When the reaction C2H5S* + H2O → EtSH + OH* at a full inhibitor layer of ethanethiol (bound by EtSH + OH* → C2H5S* + H2O; 3.3 per nm²) on amorphous HfO2 with 6.7 OH/nm² (1.19 nm² cell, gas at 10 Pa) is calculated with transition-state theory on r²SCAN+rVV10 (remark: this method missed its lab check on layers' densities and losses; one patch of a glass that a learned potential made; the reference surface relaxed to a lower form), the Arrhenius activation energy of the gaseous product's desorption step, 250 °C is 0.58 eV, the log10 of the product desorption prefactor in s⁻¹ (250 °C) is 17.1 and the log10 k in s⁻¹ for the product desorption step at 250 °C is 11.5.
We ran transition-state theory on rev-vdW-DF2//r²SCAN+rVV10 on the reaction [C6H5N]H* + InCp → [C6H5N]In* + CpH (InCp = (cyclopentadienyl)indium) at a full inhibitor layer of aniline (bound by aniline → C6H6N* + ½ H2; 2.6 per nm²) on clean Mo(110) (1.54 nm² cell, gas at 10 Pa) (remark: not checked against measurements; with estimated vibrations) and found that its Arrhenius activation energy of the gaseous product's desorption step, 250 °C is 0.54 eV and its log10 k in s⁻¹ for the product desorption step at 250 °C is 11.9.
We ran transition-state theory on optB88-vdW//r²SCAN+rVV10 on the reaction MoOCl3* + H2 → MoHOCl2* + HCl on amorphous Ta2O5 surface of 4.7 OH/nm² carrying the O-MoOCl3* product of the MoOCl4 step O-H* + MoOCl4 → O-MoOCl3* + HCl (1.27 nm² cell, gas at 10 Pa) (remark: not checked against measurements; one patch of a glass that a learned potential made; the precursor's own reaction is doubtful; the slab has a lower form) and found that its Arrhenius activation energy of the gaseous product's desorption step, 250 °C is 0.40 eV and its log10 k in s⁻¹ for the product desorption step at 250 °C is 10.9.
We ran transition-state theory on HSE06-D3(BJ)//r²SCAN+rVV10 on the reaction N-H* + Mn(iPr-amd)2 → N-Mn(iPr-amd)* + HiPr-amd (Mn(iPr-amd)2 = bis(N,N'-diisopropylacetamidinato)manganese) on a-Si3N4 with 4.3 NH2/nm² and 4.3 NH/nm² (2.33 nm² cell, gas at 10 Pa) (remark: not checked against measurements; its edge-sharing tetrahedra may be unusually reactive; one patch of a glass that a learned potential made; the slab has a lower form) and found that its Arrhenius activation energy of the gaseous product's desorption step, 250 °C is 1.26 eV and its log10 k in s⁻¹ for the product desorption step at 250 °C is 7.7.
We ran transition-state theory on optB88-vdW//r²SCAN+rVV10 on the reaction O-H* + Hf(MeCp)2Me(OMe) → O-Hf(MeCp)2Me* + MeOH (Hf(MeCp)2Me(OMe) = methoxo(methyl)bis(methylcyclopentadienyl)hafnium) on α-cristobalite SiO2(101) surface with a single-silanol density of 4.9 nm⁻² (1.63 nm² cell, gas at 10 Pa) (remark: not checked against measurements) and found that its Arrhenius activation energy of the gaseous product's desorption step, 250 °C is 0.66 eV and its log10 k in s⁻¹ for the product desorption step at 250 °C is 9.8.
We ran transition-state theory on r²SCAN+rVV10 on the reaction Mo(PhEt)2 → Mo(PhEt)* + PhEt (Mo(PhEt)2 = bis(ethylbenzene)molybdenum) on amorphous Al2O3 with 7.2 F per nm² (2.22 nm² cell, gas at 10 Pa) (remark: not checked against measurements; a structure isn't fully relaxed; one patch of a glass that a learned potential made; the slab has a lower form) and found that its Arrhenius activation energy of the gaseous product's desorption step, 250 °C is 0.56 eV, its log10 of the product desorption prefactor in s⁻¹ (250 °C) is 17.3 and its log10 k in s⁻¹ for the product desorption step at 250 °C is 11.9.
When the reaction [C4H9S]* + MoO2Cl2 → Cl* + [C4H9S]MoO2Cl at a full inhibitor layer of butanethiol (bound by BuSH → C4H9S* + ½ H2; 5.7 per nm²), less one molecule per cell, on Ru(0001), with a quarter layer of O in hcp hollows (2×2) (1.76 nm² cell, gas at 10 Pa) is calculated with transition-state theory on rev-vdW-DF2//r²SCAN+rVV10 (remark: not checked against measurements; the reference layer relaxed to a lower form; with estimated vibrations), the Arrhenius activation energy of the gaseous product's desorption step, 400 °C is 1.18 eV and the log10 k in s⁻¹ for the product desorption step at 400 °C is 10.0.
We ran transition-state theory on r²SCAN+rVV10 on the reaction C11H26NSi* + H2O → C11H27NOSi + H* at a full inhibitor layer of (dimethylamino)dimethyl(octyl)silane (bound by SiMe2(nOct)(NMe2) → SiC11H26N* + CH3*; 1.3 per nm²) on bare W(110) (1.48 nm² cell, gas at 10 Pa) (remark: this method missed its lab check on layers' densities and losses; the reference surface relaxed to a lower form) and found that its Arrhenius activation energy of the gaseous product's desorption step, 250 °C is 2.11 eV, its log10 of the product desorption prefactor in s⁻¹ (250 °C) is 21.7 and its log10 k in s⁻¹ for the product desorption step at 250 °C is 1.3.